First-principles data

Q: What does PBEsol on r²SCAN geometries give for vacancy-mediated La diffusion in AlIr (Pm-3m) (substitutional on the Al site, paired with V_Al) (remark: not checked against measurements; an upper bound; activation energies built on it missed their lab check)?
A: The barrier to long-range 3D migration is 2.16 eV and the highest transition-state energy among the impurity hops, referenced to the ground-state impurity–vacancy complex is 0.42 eV.

Task: estimate the r²SCAN result for diffusion of the pair of substitutional Pd and a vacancy on Al sites along the Σ5 (210)[001] symmetric tilt grain boundary in L12 Al3Sc (remark: not checked against measurements).
Answer: energy barrier to migration along [001] 1.31 eV, energy barrier to migration along [1-20] 2.09 eV, excess migration barrier over bulk for the easiest direction -0.05 eV and migration barrier in the easiest direction minus the bulk's, plus the segregation energy -1.83 eV

Q: What does GGA-PBEsol give for diffusion of the interstitial O along the coincidence interface of tetragonal WSi2(110) with N-terminated TiN(111) (matched at 4:9 surface cells, rotated by 0.2°, TiN strained by 1.2% and 0.4%) (remark: the same calculation in r2SCAN missed its lab check; an idealized interface; some host atoms leave their sites in the lowest form)?
A: The energy barrier to migration along [-111] is 1.28 eV, the E_m in the plane, perpendicular to [-111] is 1.28 eV, the excess migration barrier over bulk for the easiest direction is 0.32 eV and the migration barrier in the easiest direction minus the bulk's, plus the segregation energy is -3.51 eV.

Task: estimate the r²SCAN result for diffusion of the pair of substitutional S and a vacancy on Si sites along the (114)[1-10] symmetric tilt grain boundary in C11b MoSi2 (remark: not checked against measurements).
Answer: energy barrier to migration along [1-10] 2.17 eV, energy barrier to migration along [22-1] 3.49 eV, excess migration barrier over bulk for the easiest direction 1.02 eV and migration barrier in the easiest direction minus the bulk's, plus the segregation energy -1.53 eV

Q: What does RPBE on r²SCAN geometries give for interstitial Pt (Pt_i) diffusion in TaN (P-6m2) (remark: not checked against measurements; a lower path may be missing)?
A: The migration barrier within the (001) plane is 2.66 eV, the E_m (3D), upper bound is 4.19 eV, the solution energy at the highest saddle point, relative to bulk Pt is 13.93 eV and the interstitial migration energy E_m along a path that never takes a substitutional site is 1.33 eV.

Task: estimate the r²SCAN result for interstitial Re (Re_i) diffusion in MoP (P-6m2) (remark: not checked against measurements).
Answer: migration barrier within the (001) plane 0.75 eV, barrier to long-range 3D migration 1.10 eV and solution energy at the highest saddle point, relative to bulk Re 8.24 eV

Task: estimate the PBEsol on r²SCAN geometries result for Ni migration by the vacancy mechanism in OsAl (Pm-3m) (on Os's site, paired with a vacancy of Os) (remark: not checked against measurements; an upper bound; activation energies built on it missed their lab check).
Answer: barrier to long-range 3D migration 3.14 eV and highest transition-state energy among the impurity hops, referenced to the ground-state impurity–vacancy complex 2.32 eV

Task: estimate the r²SCAN result for the silicon vacancy on the (103)-oriented surface of C11b-structured WSi2 terminated by both Si and W atoms (unreconstructed surface) (remark: this method missed its lab check on pure metals' adatoms; this ideal face wouldn't be stable in equilibrium).
Answer: migration energy barrier in the [010] direction 0.80 eV and E_m (⊥ [010]) 1.57 eV

Task: estimate the PBEsol on r²SCAN geometries result for vacancy-mediated Sb diffusion in AlSc (Pm-3m) (substitutional on the Al site, paired with V_Al) (remark: not checked against measurements; the whole cell distorts, so it may depend on the cell's size; an upper bound; activation energies built on it missed their lab check).
Answer: barrier to long-range 3D migration 2.57 eV and highest transition-state energy among the impurity hops, referenced to the ground-state impurity–vacancy complex 2.12 eV

Task: estimate the RPBE result for diffusion of the N vacancy along the Σ13 (320)[001] symmetric tilt grain boundary in rock-salt TiN (remark: not checked against measurements).
Answer: energy barrier to migration along [001] 1.77 eV, energy barrier to migration along [2-30] 2.94 eV, excess migration barrier over bulk for the easiest direction -1.56 eV and migration barrier in the easiest direction minus the bulk's, plus the segregation energy -1.79 eV

Task: estimate the PBEsol on r²SCAN geometries result for interstitial vanadium diffusion in ZrN (Fm-3m) (remark: not checked against measurements).
Answer: barrier to long-range 3D migration 0.72 eV and solution energy at the highest saddle point, relative to bulk V 8.41 eV

Q: What does r²SCAN give for interstitial Cd (Cd_i) diffusion in Ta2C (P-3m1) (remark: not checked against measurements)?
A: The migration barrier within the (001) plane is 3.54 eV, the E_m (3D), upper bound is 4.09 eV, the solution energy at the highest saddle point, relative to bulk Cd is 12.35 eV, the energy of the true interstitial relative to the lowest-energy configuration, in which it occupies a host site is 0.51 eV and the interstitial migration energy E_m along a path that never takes a substitutional site is 3.03 eV.

Q: What does optB86b-vdW on r²SCAN geometries give for vacancy-mediated Cd diffusion in Ag (Fm-3m) (substitutional on the Ag site, paired with V_Ag) (remark: not checked against measurements)?
A: The barrier to long-range 3D migration is 0.65 eV, the highest transition-state energy among the impurity hops, referenced to the ground-state impurity–vacancy complex is 0.48 eV and the solute–vacancy binding energy (positive = attractive) is 0.04 eV.

Task: estimate the optB86b-vdW on r²SCAN geometries result for Cr migration by the vacancy mechanism in VN (P-6m2) (on V's site, paired with a vacancy of V) (remark: not checked against measurements; activation energies built on it missed their lab check).
Answer: migration barrier within the (001) plane 2.78 eV, E_m (3D), upper bound 2.96 eV and highest transition-state energy among the impurity hops, referenced to the ground-state impurity–vacancy complex 2.96 eV

Q: What does r²SCAN give for diffusion of the pair of substitutional P and a vacancy on Ni sites in bulk CsCl-type NiAl (remark: not checked against measurements; a path might leave an antisite behind)?
A: The energy barrier for migration is 1.99 eV.

Task: estimate the r²SCAN result for diffusion of the Si self-interstitial along the (113) twin boundary in C54 TiSi2 (axes labelled shortest to longest as a, b, c) (remark: not checked against measurements).
Answer: energy barrier to migration along [1-10] 0.91 eV, E_m in the plane, perpendicular to [1-10] 0.97 eV, excess migration barrier over bulk for the easiest direction 0.84 eV and migration barrier in the easiest direction minus the bulk's, plus the segregation energy -1.14 eV

Q: What does optB86b-vdW on r²SCAN geometries give for interstitial Ga (Ga_i) diffusion in Ni3Si (Pm-3m) (remark: not checked against measurements)?
A: The migration barrier within the (010) plane is 0.89 eV, the barrier to long-range 3D migration is 1.35 eV and the solution energy at the highest saddle point, relative to bulk Ga is 4.04 eV.

Q: What does RPBE on r²SCAN geometries give for interstitial Ru (Ru_i) diffusion in IrSi (Pnma) (c > a > b) (remark: not checked against measurements)?
A: The activation energy for migration in the [010] direction is 1.84 eV, the barrier to long-range 3D migration is 2.43 eV and the solution energy at the highest saddle point, relative to bulk Ru is 3.89 eV.

Q: What does r²SCAN give for Ge migration by the vacancy mechanism in Ni2Al3 (P-3m1) (starting from Ge on Ni's site and a vacancy of Ni, whose lowest pair has Ge moved to Al's site) (remark: not checked against measurements; an upper bound; activation energies built on it missed their lab check)?
A: The migration barrier within the (001) plane is 2.94 eV, the E_m (3D), upper bound is 3.14 eV and the highest transition-state energy among the impurity hops, referenced to the ground-state impurity–vacancy complex is 1.88 eV.